crystal, case, theory, remark, BE(Hf 4f7/2) relative to E_vac of the surface prior to adsorption (single-line experimental calibration) [eV]
"HfO2 (amorphous, 6.7 surface F per nm²)", "surface Hf atom (bonded to 6 O, and to F of the adsorbate; 3.7 Å below the adsorbate-free surface's top heavy atom) beside intact adsorbed MoF6, coverage 0.84 per nm²", HSE06 ΔSCF on r2SCAN+rVV10 geometries, "its lab check passed, but had no case like this; one small patch, and a learned potential made the glass; the surface is metastable, as it has a lower form; its calibration, in a metal, may not carry over; a bond of the surface opens; less sure for a transition metal in a compound", 22.18